{"compound": "amorphous Si-Se-As (33 at.% Se and 29 at.% As, balance Si)", "method": "r²SCAN+rVV10", "remark": "a learned potential made the glass; its conductivities tend to be high", "Cahill-Pohl minimum thermal conductivity at 300 K [W/(m K)]": 0.40, "Cahill-Pohl minimum thermal conductivity at high temperature [W/(m K)]": 0.41, "longitudinal speed of sound [km/s]": 3.11, "transverse speed of sound [km/s]": 1.80}
{"compound": "amorphous Zr-Ti-O (cation ratio Zr:Ti = 62:38)", "method": "r²SCAN+rVV10", "remark": "a learned potential made the glass", "Cahill-Pohl minimum thermal conductivity at 300 K [W/(m K)]": 1.1, "Cahill-Pohl minimum thermal conductivity at high temperature [W/(m K)]": 1.4, "longitudinal speed of sound [km/s]": 6.27, "transverse speed of sound [km/s]": 3.26}